{"formula": "Ca2LaMg2In2", "sg": "R-3m", "xc": "r2SCAN meta-GGA", "N(E_F) [per eV per atom]": 0.43}
{"formula": "Sb2OS2", "sg": "No. 36", "xc": "HSE06 hybrid DFT", "computed E_g (direct) [eV]": 1.07, "computed band gap with SOC [eV]": 1.03, "computed direct band gap with SOC [eV]": 1.03}
{"formula": "CdBi4S7", "sg": "No. 8", "xc": "r2SCAN+rVV10", "hull distance [meV atom⁻¹]": 15, "cohesive energy (E_coh) [eV per atom]": 3.25, "theoretical density [g/cm3]": 6.50, "heat of formation with spin-orbit effects included [eV per atom]": -0.387}
{"formula": "AgAlO2", "sg": "Pna21", "xc": "r2SCAN shifted to the HSE06 gap", "index of refraction along a at a wavelength of 589 nm": 1.94, "refractive index at 589 nm for light polarized along b": 1.93, "refractive index for 589 nm light polarised parallel to the c-axis": 1.95}
{"formula": "ZnCaSrSbP", "sg": "No. 36", "xc": "HSE06 hybrid DFT", "computed band-gap energy [eV]": 0.65}
{"formula": "Pt4Pd3Mn", "sg": "No. 12", "xc": "r2SCAN meta-GGA", "mean Bader charge on manganese atoms [e]": 1.00, "mean Bader charge on palladium atoms [e]": 0.00, "mean Bader charge on platinum atoms [e]": -0.25}
{"formula": "Mg2YCa2", "sg": "No. 65", "xc": "r2SCAN meta-GGA", "position of the reflectivity dip [nm]": 460, "reflectance at the local minimum of the reflection spectrum [%]": 45}
{"formula": "Zr2Y2O7", "sg": "No. 12", "xc": "r2SCAN meta-GGA", "elastic constant C11 [GPa]": 274, "elastic constant C12 [GPa]": 99.8, "elastic constant C13 [GPa]": 98.2, "elastic constant C22 [GPa]": 118, "elastic constant C23 [GPa]": 74.6, "elastic constant C33 [GPa]": 165}
{"formula": "RuSm3", "sg": "No. 62", "xc": "r2SCAN meta-GGA", "plasma frequency [eV]": 1.81, "root-mean-square Fermi velocity [×10⁵ m/s]": 2.17, "bulk resistivity × electron mean free path [×10⁻¹⁶ Ω m²]": 35.4, "lowest Drude plasma frequency [eV]": 1.70, "largest principal value of ω_p [eV]": 1.95, "ρλ product along the best axis [×10⁻¹⁶ Ω m²]": 32.3}
{"formula": "ScZrCu2", "sg": "Pm", "xc": "r2SCAN meta-GGA", "remark": "metallic, and in good metals electrons carry most of the heat", "Pugh's ratio B/G": 2.67, "P-wave velocity V_P [km s⁻¹]": 4.93, "speed of sound (transverse waves) [km s⁻¹]": 2.46, "average sound velocity [km s⁻¹]": 2.76, "characteristic Debye temperature Θ [K]": 318, "glass limit of κ_lat [W/mK]": 0.82}
{"formula": "NbKS6", "sg": "No. 9", "xc": "r2SCAN meta-GGA", "number of electrons in occupied 3p states per K atom": 6.0, "K 3p-band center vs. VBM (occupied states) [eV]": -13.38, "number of electrons in occupied 4d states per Nb atom": 3.9, "number of electrons in occupied 3p states per S atom": 4.3, "S 3p-band center vs. VBM (occupied states) [eV]": -3.32}
{"formula": "RuRhO4", "sg": "No. 65", "xc": "r2SCAN meta-GGA", "mean Bader charge on rhodium atoms [e]": 1.62, "mean Bader charge on ruthenium atoms [e]": 1.96, "mean Bader charge on oxygen atoms [e]": -0.90}
{"formula": "Ni8Al2P", "sg": "Immm", "xc": "r2SCAN meta-GGA", "L*": 80, "redness (a*)": 1, "b* value": 6, "CIELAB chroma C*": 6}
{"formula": "In2NiNa3O6", "sg": "No. 12", "xc": "r2SCAN+U", "number of electrons in occupied 3d states per Ni atom": 8.1, "Ni 3d-band center vs. VBM (occupied states) [eV]": -3.22, "number of electrons in occupied 5s states per In atom": 0.6, "In 5s-band center vs. VBM (occupied states) [eV]": -4.84, "number of electrons in occupied 5p states per In atom": 0.7, "In 5p-band center vs. VBM (occupied states) [eV]": -3.27}
{"formula": "Mg2CoRuAs2", "sg": "Ibam", "xc": "r2SCAN meta-GGA", "N(E_F) [per eV per atom]": 0.54}
{"formula": "DyZrSb", "sg": "I4/mmm", "xc": "r2SCAN+rVV10", "remark": "4f moments left out", "d ln M/d ln V": 12.5, "B [GPa]": 85.0}
{"formula": "C6H2Cl4", "sg": "No. 14", "xc": "r2SCAN + spin-orbit coupling", "spin-orbit-induced spin splitting in the valence band [meV]": 0.00, "VB spin-splitting coefficient α [eV Å]": 0.00, "CB spin splitting [meV]": 0.00, "linear spin-splitting coefficient of the conduction band [eV Å]": 0.00}
{"formula": "C14H15O22S4Sc3", "sg": "No. 2", "xc": "r2SCAN+rVV10", "E_form [eV per atom]": -1.17}
{"formula": "BaPtIn4", "sg": "Pmma", "xc": "r2SCAN meta-GGA", "maximum ρλ over the transport axes [×10⁻¹⁶ Ω m²]": 31.2}
{"formula": "Zr2PtZn16", "sg": "R3m", "xc": "r2SCAN meta-GGA", "elastic constant C11 [GPa]": 209, "elastic constant C12 [GPa]": 79.9, "elastic constant C13 [GPa]": 68.5, "elastic constant C33 [GPa]": 210, "elastic constant C44 [GPa]": 61.2, "elastic constant C14 [GPa]": -1.9}
{"formula": "Fe2PuCl8", "sg": "C2/m", "xc": "HSE06 hybrid DFT", "computed E_g (direct) [eV]": 0.66}
{"formula": "HfNi2Si", "sg": "No. 194", "xc": "r2SCAN meta-GGA", "compression modulus [GPa]": 197}
{"formula": "Hf8RhPd3", "sg": "P4/mmm", "xc": "r2SCAN meta-GGA", "Hf–Rh nearest-neighbor distance [Å]": 2.83, "Hf–Pd nearest-neighbor distance [Å]": 2.87}
{"formula": "GaCu2CaSi", "sg": "No. 44", "xc": "r2SCAN meta-GGA", "reflectivity for light of wavelength 450 nm [%]": 52, "reflectivity for light of wavelength 550 nm [%]": 52, "reflectivity for light of wavelength 633 nm [%]": 48, "reflectivity for light of wavelength 650 nm [%]": 49}